Computed values

TaRe2C2 [P-3m1] was studied in r²SCAN, where its theoretical density equals 16.75 g/cm3, its cohesive energy E_c equals 7.73 eV atom⁻¹ and its density of states at the Fermi energy equals 0.45 per eV per atom.
Within r²SCAN, Zn2InO4 [Fd-3m] is found to have a theoretical density of 6.31 g/cm3, an energy relative to the most stable decomposition products of 186 meV atom⁻¹, a cohesive energy E_c of 3.80 eV atom⁻¹ and a density of states at the Fermi energy of 0.39 per eV per atom.
MnCrBO4 [Pnma] was studied in r²SCAN+U, where its theoretical density equals 4.44 g/cm3.
ZnV3O6 [P1] was studied in r²SCAN+U, where its theoretical density equals 5.14 g/cm3.
Fe5Mo3O12 [R-3] was studied in r²SCAN+U, where its theoretical density equals 5.80 g/cm3.
When SiO2 (P41212) is measured, the density is 2.26 g/cm³ (cristobalite, X-ray density, phase in fly ash sintered at 1200 C, X-ray diffraction) and the cohesive energy is 1855.3 kJ/mol (α-cristobalite, 298 K, enthalpy of atomisation from thermochemical data). Within r²SCAN, low cristobalite (SiO2) is found to have a theoretical density of 2.32 g/cm3 and a cohesive energy E_c of 6.46 eV atom⁻¹.
Fe7V3O16 [P1] was studied in r²SCAN+U, where its theoretical density equals 4.76 g/cm3 and its energy relative to the most stable decomposition products equals 61 meV atom⁻¹.
Within r²SCAN+rVV10, MgMoF8 [P21212] is found to have a theoretical density of 3.57 g/cm3, an energy relative to the most stable decomposition products of 36 meV atom⁻¹ and a cohesive energy E_c of 4.51 eV atom⁻¹.
ordered BeTe0.5Se0.5 [Pmn21] was studied in r²SCAN+rVV10, where its theoretical density equals 4.75 g/cm3, its energy relative to the most stable decomposition products equals 32 meV atom⁻¹ and its cohesive energy E_c equals 3.92 eV atom⁻¹.
Be15AlSb5O28 [R3m] was studied in r²SCAN, where its theoretical density equals 4.40 g/cm3, its energy relative to the most stable decomposition products equals 14 meV atom⁻¹ and its cohesive energy E_c equals 5.58 eV atom⁻¹.
Within r²SCAN+U, FeMoO3 [C2/m] is found to have a theoretical density of 5.43 g/cm3 and an energy relative to the most stable decomposition products of 24 meV atom⁻¹.
Within r²SCAN, Cu2SiO3 [C2] is found to have a theoretical density of 4.53 g/cm3, an energy relative to the most stable decomposition products of 46 meV atom⁻¹ and a cohesive energy E_c of 5.22 eV atom⁻¹.
Bi4Fe2O9 [P1] was studied in r²SCAN+rVV10, where its theoretical density equals 7.76 g/cm3, its energy relative to the most stable decomposition products equals 90 meV atom⁻¹ and its cohesive energy E_c equals 4.43 eV atom⁻¹.
PtAu2ZrO5 [Pm] was studied in r²SCAN, where its theoretical density equals 10.59 g/cm3, its energy relative to the most stable decomposition products equals 90 meV atom⁻¹ and its cohesive energy E_c equals 4.99 eV atom⁻¹.
Within r²SCAN, Cr8B [Pmmn] is found to have a theoretical density of 6.65 g/cm3, an energy relative to the most stable decomposition products of 14 meV atom⁻¹, a cohesive energy E_c of 3.87 eV atom⁻¹ and a density of states at the Fermi energy of 0.24 per eV per atom.
Within r²SCAN, ZrTa2O7 [C2/c] is found to have a theoretical density of 7.63 g/cm3, an energy relative to the most stable decomposition products of 19 meV atom⁻¹ and a cohesive energy E_c of 7.42 eV atom⁻¹.
Sc2SiSe5 [P-1] was studied in r²SCAN+rVV10, where its theoretical density equals 4.43 g/cm3, its energy relative to the most stable decomposition products equals 84 meV atom⁻¹ and its cohesive energy E_c equals 4.68 eV atom⁻¹.
Ag2PdAl [Pmma] was studied in r²SCAN, where its theoretical density equals 9.17 g/cm3, its energy relative to the most stable decomposition products equals 39 meV atom⁻¹, its cohesive energy E_c equals 3.78 eV atom⁻¹ and its density of states at the Fermi energy equals 0.31 per eV per atom.
Sr2B [I4/mmm] was studied in r²SCAN, where its theoretical density equals 2.68 g/cm3, its cohesive energy E_c equals 3.45 eV atom⁻¹ and its density of states at the Fermi energy equals 0.35 per eV per atom.
Within r²SCAN+rVV10, MgCoCuZn2As3 [R-3m] is found to have a theoretical density of 6.17 g/cm3, a cohesive energy E_c of 3.18 eV atom⁻¹ and a density of states at the Fermi energy of 0.182 per eV per atom.
RbBaLuTeO6 [F-43m] was studied in r²SCAN, where its theoretical density equals 7.23 g/cm3, its energy relative to the most stable decomposition products equals -35 meV atom⁻¹ and its cohesive energy E_c equals 5.14 eV atom⁻¹.
Within r²SCAN, Sr3GaO2 [Pmmn] is found to have a theoretical density of 4.71 g/cm3, an energy relative to the most stable decomposition products of 54 meV atom⁻¹, a cohesive energy E_c of 4.41 eV atom⁻¹ and a density of states at the Fermi energy of 0.19 per eV per atom.
Within r²SCAN, Cu2Mg3ZnO6 [C2/m] is found to have a theoretical density of 5.20 g/cm3, an energy relative to the most stable decomposition products of 60 meV atom⁻¹ and a cohesive energy E_c of 4.58 eV atom⁻¹.
TiTeF8 [P21] was studied in r²SCAN+rVV10, where its theoretical density equals 3.94 g/cm3, its energy relative to the most stable decomposition products equals 16 meV atom⁻¹ and its cohesive energy E_c equals 4.40 eV atom⁻¹.